| Crystal | Space group | Functional | Remark | Top optical phonon [cm-1] |
|---|---|---|---|---|
| CuAl₄ | Ccce | PET-OMat-S (machine-learned potential) | without LO-TO splitting | 318 |